compound, space group, system, functional, remark, result
Li4GeO4, Cmcm, "Ge on Li's site, site 8e at 0.16 0 0", r2SCAN with HSE06 band edges, further charges may be stable, emission bandwidth at 300 K for electron capture by a center of charge +3 0.72 eV
scheelite-type LuVO₄, -, Lu interstitial (Luᵢ), r2SCAN with HSE06 band edges, -, photoluminescence linewidth at 300 K for recombination of a valence-band hole with the defect in charge state +2 0.57 eV
pseudowollastonite-type YSiO₂N, #15, "Si vacancy (V_Si), site 8f at 0.22 0.46 0.12", r2SCAN with HSE06 band edges, "further charges may be stable; By its imaginary polar vibration the perfect crystal would distort at 0 K, and these numbers are for the undistorted form", emission bandwidth at 300 K for electron capture by a center of charge -1 0.91 eV
akimotoite (MgSiO3), R-3, O vacancy, r2SCAN with HSE06 band edges, -, photoluminescence linewidth at 300 K for recombination of a valence-band hole with the defect in charge state 0 0.92 eV